CaRuO2Se (P4/mmm, No. 123) (using the CaRuO2S cell parameters) was studied in DFT (PBE), where its computed band gap equals 0.0 eV.
HgCd2S2Se (P3m1) was studied in PET-OMat-S (machine-learned potential), where its shear modulus (Hill average) equals 16.65 GPa, its Young's modulus (Hill average) equals 44.86 GPa, its elastic constant C11 equals 76.39 GPa, its elastic constant C12 equals 37.09 GPa, its elastic constant C13 equals 33.02 GPa and its elastic constant C33 equals 80.80 GPa.